Computed values

crystal; symmetry; method; result
VRbCl2F; P4/mmm; r2SCAN+U; "nearest neighbours (V–F) 2.07 Å; nearest neighbours (V–Cl) 2.56 Å; nearest neighbours (Rb–Cl) 3.29 Å"
AuTi2Zr; P42/mmc; r2SCAN; resistivity times mean free path along worst axis 23.7 ×10⁻¹⁶ Ω m²
GaAu2MgCa; I-4m2; r2SCAN; volume 21.1 Å³ per atom
TiZn; Pmma; r2SCAN; resistivity times mean free path along worst axis 21.4 ×10⁻¹⁶ Ω m²